{"compound": "pseudomorphic Al0.25Ga0.75N layer on a GaN(0001) substrate", "system": "Ga atom (bonded to 3 N at 1.95 to 2.00 Å; 1.9 Å from the defect's centre; 3.5 Å into the GaN from the interface at the Ga face (0001) of GaN) at an N vacancy (charge 0; spin moment 1 μB; 4.2 Å into the GaN from the interface at the Ga face (0001) of GaN) in a stack", "method": "r2SCAN ΔSCF on HSE06 geometries", "remark": "atoms' shifts narrowly missed their lab check; one small model of the interface; the alloy is an ordered stand-in; the mean of any spin-split line", "core-level Ga 2p binding-energy shift (relative to the same atom without the defect) [eV]": -0.25}
{"compound": "amorphous mixed oxide of indium, gallium and zinc in the atomic proportions 1:4:1", "system": "Ga atom (with a share of the trapped electrons; neighbours O at 1.83, 1.98 and 2.03 Å; nearest metal In at 2.71 Å; 1.55 Å from the defect) at an O vacancy (charge 0; the missing O was bonded to 1 In and 2 Ga; nearest metals In at 1.2 Å, Ga at 1.6 Å, Ga at 3.2 Å, Ga at 3.3 Å and Ga at 3.4 Å)", "method": "LAK ΔSCF on r2SCAN geometries", "remark": "not checked against measurements; a learned potential made the glass; includes a lasting rearrangement of the glass", "core-level Ga 2p binding-energy shift (relative to its element's mean in the defect-free film) [eV]": -0.51}
{"compound": "amorphous Ga-Zn oxide (Ga:Zn = 2:1)", "system": "Ga atom (neighbours O at 1.87, 1.90, 1.90, 1.94 and 2.03 Å; nearest metal Ga at 2.88 Å), defect-free, quenched sample 8", "method": "HSE06 ΔSCF on r2SCAN geometries", "remark": "not checked against measurements; a learned potential made the glass", "core-level Ga 2p binding-energy shift (relative to its element's mean in the defect-free film) [eV]": -0.33}
{"compound": "amorphous mixed oxide of indium, gallium and zinc in the atomic proportions 10:1:1", "system": "Ga atom (neighbours O at 1.80, 1.82, 1.84 and 1.94 Å; nearest metal In at 3.01 Å; 2.23 Å from the defect) at an O vacancy (charge +2; the missing O was bonded to 3 In and 1 Ga; nearest metals Ga at 2.2 Å, In at 2.3 Å, In at 2.8 Å and Ga at 3.9 Å)", "method": "r2SCAN ΔSCF", "remark": "not checked against measurements; a learned potential made the glass; includes a lasting rearrangement of the glass; without the cell's charged background, about 0.2 eV higher per unit of positive charge", "core-level Ga 2p binding-energy shift (relative to its element's mean in the defect-free film) [eV]": 0.38}
{"compound": "amorphous In-Ga-Zn oxide (In:Ga:Zn = 2:3:1)", "system": "Ga atom (neighbours O at 1.84, 1.85 and 1.85 Å; H at 1.61 Å; nearest metal Ga at 3.08 Å; 1.61 Å from the defect) at an O vacancy holding two H (charge 0; as two H on metals; the missing O was bonded to 1 In and 2 Ga; nearest metals Ga at 1.8 Å, In at 2.2 Å, Ga at 2.4 Å, Ga at 3.4 Å and Ga at 3.8 Å)", "method": "LAK ΔSCF on r2SCAN geometries", "remark": "not checked against measurements; a learned potential made the glass", "core-level Ga 2p binding-energy shift (relative to its element's mean in the defect-free film) [eV]": -0.22}
{"compound": "amorphous gallium zinc oxide with an atomic Ga:Zn ratio of 5:1", "system": "Ga atom (with a share of the trapped electrons; neighbours O at 1.85, 1.98 and 1.98 Å; nearest metal Ga at 2.53 Å; 1.54 Å from the defect) at an O vacancy with one H 2.0 Å away (charge -1; as H on metal; the missing O was bonded to 3 Ga; the metals nearest to the vacant site are Ga at 1.2 Å, Ga at 1.5 Å, Ga at 2.9 Å, Ga at 3.3 Å and Ga at 3.5 Å)", "method": "LAK ΔSCF on r2SCAN geometries", "remark": "not checked against measurements; a learned potential made the glass; metals trap two of the electrons; includes a lasting rearrangement of the glass; without the cell's charged background, about 0.2 eV higher per unit of positive charge", "core-level Ga 2p binding-energy shift (relative to its element's mean in the defect-free film) [eV]": -0.29}
{"compound": "amorphous Ga2O3 (a-Ga2O3)", "system": "Ga atom (neighbours O at 1.90, 1.93 and 1.99 Å; H at 1.51 Å; nearest metal Ga at 2.94 Å; 1.51 Å from the defect) at an O vacancy holding one H (charge +1; as H on metal; the missing O was bonded to 3 Ga; nearest metals Ga at 1.6 Å, Ga at 2.8 Å, Ga at 3.0 Å, Ga at 3.1 Å and Ga at 3.3 Å)", "method": "r2SCAN ΔSCF", "remark": "not checked against measurements; a learned potential made the glass; without the cell's charged background, about 0.2 eV higher per unit of positive charge", "core-level Ga 2p binding-energy shift (relative to its element's mean in the defect-free film) [eV]": 0.38}
{"compound": "zinc-blende gallium arsenide", "system": "(As_Ga–Zn_Ga) defect complex, charge +1, atom: Ga with 4 As at 2.44 to 2.50 Å, 4.1 Å from the defect", "method": "HSE06 ΔSCF on r2SCAN geometries", "remark": "such values missed their lab check, which had only other elements; one k-point can split like atoms by about 0.3 eV", "core-level Ga 2p binding-energy shift (relative to the perfect crystal) [eV]": 0.36}
{"compound": "β-phase Ga2O3(-201) with an amorphous Al2O3 overlayer", "system": "Ga atom (bonded to 1 H at 1.57 Å and 3 O at 1.88 to 1.93 Å; bonded to the added H; 0.2 Å into the β-Ga2O3 from the interface) at interstitial H (charge -1; 1.1 Å into the amorphous Al2O3 from the interface) in a stack", "method": "HSE06 ΔSCF", "remark": "atoms' shifts narrowly missed their lab check; one small model of the interface; the glass has partly ordered", "core-level Ga 2p binding-energy shift (relative to the mean line inside the β-Ga2O3 without the defect) [eV]": -1.05}
{"compound": "amorphous mixed oxide of indium, gallium and zinc in the atomic proportions 1:1:2", "system": "Ga atom (neighbours O at 1.85, 1.85 and 1.85 Å; H at 1.62 Å; nearest metal In at 2.98 Å; 1.62 Å from the defect) at an O vacancy holding one H (charge +1; as H on metal; the missing O was bonded to 2 Ga and 1 Zn; nearest metals Ga at 1.7 Å, Zn at 2.1 Å, Ga at 2.4 Å, Zn at 3.5 Å and Zn at 3.6 Å)", "method": "LAK ΔSCF on r2SCAN geometries", "remark": "not checked against measurements; a learned potential made the glass; without the cell's charged background, about 0.2 eV higher per unit of positive charge", "core-level Ga 2p binding-energy shift (relative to its element's mean in the defect-free film) [eV]": 0.47}
{"compound": "amorphous Ga-Zn oxide (Ga:Zn = 1:5)", "system": "Ga atom (with a share of the trapped electrons; neighbours O at 1.87, 1.91 and 1.96 Å; nearest metal Zn at 2.48 Å; 4.16 Å from the defect) at interstitial H (charge -1; as a hydroxyl; nearest metals Zn at 2.4 Å, Zn at 2.5 Å, Zn at 2.5 Å, Zn at 2.6 Å and Ga at 2.8 Å)", "method": "HSE06 ΔSCF on r2SCAN geometries", "remark": "not checked against measurements; a learned potential made the glass; metals trap two of the electrons, and in HSE06 such forms are almost never as stable as charge +1; includes a lasting rearrangement of the glass; without the cell's charged background, about 0.2 eV higher per unit of positive charge", "core-level Ga 2p binding-energy shift (relative to its element's mean in the defect-free film) [eV]": -0.35}
{"compound": "amorphous HfO2 on amorphous InGaZnO4", "system": "Ga atom (bonded to 4 O at 1.82 to 1.88 Å; 2.7 Å from the defect's centre; 5.8 Å into the amorphous InGaZnO4 from the other interface) at an O vacancy (charge +2; 6.5 Å into the amorphous InGaZnO4 from the interface) in a stack", "method": "r2SCAN ΔSCF on HSE06 geometries", "remark": "atoms' shifts narrowly missed their lab check; one small model of the interface", "core-level Ga 2p binding-energy shift (relative to the mean line inside the amorphous InGaZnO4 without the defect) [eV]": 0.78}
{"compound": "Al2O3 on Ga-terminated GaAs(001)", "system": "Ga atom (bonded to 1 O at 1.85 Å and 2 As at 2.35 to 2.40 Å; 0.0 Å from the defect's centre; 1.1 Å into the GaAs from the interface) at a Ga dangling bond (backed by two As and one O) (charge +1; 1.1 Å into the GaAs from the interface) in a stack", "method": "r2SCAN ΔSCF on HSE06 geometries", "remark": "atoms' shifts narrowly missed their lab check; one small model of the interface", "core-level Ga 2p binding-energy shift (relative to the mean line inside the GaAs without the defect) [eV]": 0.90}
{"compound": "amorphous indium gallium oxide with an atomic In:Ga ratio of 1:5", "system": "Ga atom (neighbours O at 1.84, 1.85, 1.87 and 1.89 Å; nearest metal Ga at 3.17 Å; 3.3 Å from the defect) at interstitial H (charge +1; as a hydroxyl; nearest metals Ga at 2.4 Å, Ga at 2.5 Å, Ga at 2.6 Å, Ga at 2.8 Å and Ga at 3.1 Å)", "method": "LAK ΔSCF on r2SCAN geometries", "remark": "not checked against measurements; a learned potential made the glass; includes a lasting rearrangement of the glass; without the cell's charged background, about 0.2 eV higher per unit of positive charge", "core-level Ga 2p binding-energy shift (relative to its element's mean in the defect-free film) [eV]": 0.01}
{"compound": "diamond-cubic germanium", "system": "(Ga_Ge–Li_i) defect complex, at the measured lattice, charge 0, atom: Ga with 4 Ge at 2.39 to 2.48 Å and 1 Li at 2.49 Å, part of the defect", "method": "HSE06 ΔSCF on r2SCAN geometries", "remark": "such values missed their lab check, which had only other elements; one k-point can split like atoms by about 0.3 eV", "core-level Ga 2p binding-energy shift (relative to Ga on Ge's site at charge -1) [eV]": 0.42}
{"compound": "amorphous mixed oxide of indium, gallium and zinc in the atomic proportions 1:3:2", "system": "Ga atom (with a share of the trapped electrons; neighbours O at 1.87, 2.02 and 2.03 Å; nearest metal Zn at 2.43 Å; 2.48 Å from the defect) at interstitial H (charge -1; as a hydroxyl; nearest metals Ga at 2.5 Å, Zn at 2.5 Å, Zn at 2.6 Å, Ga at 2.7 Å and In at 2.9 Å)", "method": "HSE06 ΔSCF on r2SCAN geometries", "remark": "not checked against measurements; a learned potential made the glass; metals trap two of the electrons, and in HSE06 such forms are almost never as stable as charge +1; includes a lasting rearrangement of the glass; without the cell's charged background, about 0.2 eV higher per unit of positive charge", "core-level Ga 2p binding-energy shift (relative to its element's mean in the defect-free film) [eV]": -0.65}
{"compound": "SiO2/GaN(1-100)", "system": "Ga atom (bonded to 3 N at 1.86 to 1.88 Å; 0.0 Å from the defect's centre; 1.0 Å into the GaN from the interface) at a Ga dangling bond (backed by three N) (charge +1; 1.0 Å into the GaN from the interface) in a stack", "method": "r2SCAN ΔSCF on HSE06 geometries", "remark": "atoms' shifts narrowly missed their lab check; one small model of the interface", "core-level Ga 2p binding-energy shift (relative to the mean line inside the GaN without the defect) [eV]": 1.61}
{"compound": "amorphous indium gallium oxide with an atomic In:Ga ratio of 1:1", "system": "Ga atom (with a share of the trapped electrons; neighbours O at 1.88, 1.93, 2.01 and 2.31 Å; nearest metal Ga at 2.45 Å; 2.81 Å from the defect) at an O vacancy holding one H (charge -1; as H on metal; the missing O was bonded to 2 In and 2 Ga; nearest metals Ga at 2.3 Å, In at 2.3 Å, Ga at 2.5 Å, In at 2.7 Å and Ga at 2.8 Å)", "method": "HSE06 ΔSCF on r2SCAN geometries", "remark": "not checked against measurements; a learned potential made the glass; it may ionize in a larger cell; metals trap two of the electrons, and in HSE06 such forms are almost never as stable as charge +1; without the cell's charged background, about 0.2 eV higher per unit of positive charge", "core-level Ga 2p binding-energy shift (relative to its element's mean in the defect-free film) [eV]": -1.33}
{"compound": "amorphous mixed oxide of indium, gallium and zinc in the atomic proportions 5:1:3", "system": "metal with a share of the trapped electrons at an O vacancy holding one H (charge -1; with two electrons trapped on metals)", "method": "r2SCAN ΔSCF", "remark": "not checked against measurements; a learned potential made the glass; without the cell's charged background, about 0.2 eV higher per unit of positive charge; most sites may ionize in a larger cell; most sites are probably less stable than at charge +1", "core-level Ga 2p binding-energy shift (relative to its element's mean in the defect-free film, mean over 4 sites where that is Ga) [eV]": -0.39, "core-level Ga 2p binding-energy shift (relative to its element's mean in the defect-free film, lowest of 4 sites where that is Ga) [eV]": -0.74, "core-level Ga 2p binding-energy shift (relative to its element's mean in the defect-free film, highest of 4 sites where that is Ga) [eV]": -0.16, "core-level In 3d binding-energy shift (relative to its element's mean in the defect-free film, mean over 30 sites where that is In) [eV]": -0.35, "core-level In 3d binding-energy shift (relative to its element's mean in the defect-free film, lowest of 30 sites where that is In) [eV]": -0.66, "core-level In 3d binding-energy shift (relative to its element's mean in the defect-free film, highest of 30 sites where that is In) [eV]": 0.02}
{"compound": "HfO2/GaN(0001)", "system": "Ga atom (bonded to 4 N at 1.93 to 2.01 Å; 2.0 Å from the defect's centre; 1.5 Å into the GaN from the interface at the N face (000-1) of GaN) at an N dangling bond (backed by three Ga) (charge +1; 0.9 Å into the GaN from the interface at the N face (000-1) of GaN) in a stack", "method": "r2SCAN ΔSCF on HSE06 geometries", "remark": "atoms' shifts narrowly missed their lab check; one small model of the interface; the defect has rebonded away from its first site", "core-level Ga 2p binding-energy shift (relative to the same atom without the defect) [eV]": 0.18}
{"compound": "a-SiO2/a-InGaZnO4 stack", "system": "Ga atom (bonded to 5 O at 1.87 to 2.07 Å; bonded to the added O; 2.9 Å into the amorphous InGaZnO4 from the interface) at interstitial O (charge -2; 4.4 Å into the amorphous InGaZnO4 from the interface) in a stack", "method": "PBEsol ΔSCF on HSE06 geometries", "remark": "atoms' shifts narrowly missed their lab check; one small model of the interface; atoms move off their sites", "core-level Ga 2p binding-energy shift (relative to the mean line inside the amorphous InGaZnO4 without the defect) [eV]": -0.86, "initial-state part of the Ga 2p shift (relative to the mean line inside the amorphous InGaZnO4 without the defect) [eV]": -0.94, "final-state (screening) part of the Ga 2p shift (relative to the mean line inside the amorphous InGaZnO4 without the defect) [eV]": 0.08}
{"compound": "amorphous indium gallium oxide with an atomic In:Ga ratio of 1:2", "system": "Ga atom (neighbours O at 1.87, 1.88, 1.92, 1.97 and 2.06 Å; nearest metal Ga at 2.87 Å; 2.35 Å from the defect) at interstitial H (charge +1; as a hydroxyl; nearest metals Ga at 2.3 Å, Ga at 2.4 Å, In at 2.8 Å, Ga at 3.0 Å and Ga at 3.0 Å)", "method": "r2SCAN ΔSCF", "remark": "not checked against measurements; a learned potential made the glass; without the cell's charged background, about 0.2 eV higher per unit of positive charge", "core-level Ga 2p binding-energy shift (relative to its element's mean in the defect-free film) [eV]": 0.30}
{"compound": "HfO2/GaAs(110)", "system": "Ga atom (bonded to 1 O at 2.04 Å and 3 As at 2.42 to 2.49 Å; 2.4 Å from the defect's centre; 1.1 Å into the GaAs from the interface) at an As dangling bond (backed by three Ga) (charge -1; 0.7 Å into the GaAs from the interface) in a stack", "method": "r2SCAN ΔSCF on HSE06 geometries", "remark": "atoms' shifts narrowly missed their lab check; one small model of the interface", "core-level Ga 2p binding-energy shift (relative to the same atom without the defect) [eV]": -0.53}
{"compound": "amorphous InGaZnO4 of low density (5.24 g/cm³)", "system": "Ga atom (neighbours O at 1.80, 1.80, 1.81 and 1.97 Å; nearest metal In at 3.00 Å; 2.84 Å from the defect) at an O vacancy (charge +2; the missing O was bonded to 1 In and 2 Ga; nearest metals Ga at 2.0 Å, In at 2.6 Å, Zn at 2.8 Å, Ga at 2.8 Å and Ga at 3.2 Å)", "method": "LAK ΔSCF on r2SCAN geometries", "remark": "not checked against measurements; a learned potential made the glass; includes a lasting rearrangement of the glass; without the cell's charged background, about 0.2 eV higher per unit of positive charge", "core-level Ga 2p binding-energy shift (relative to its element's mean in the defect-free film) [eV]": -0.38}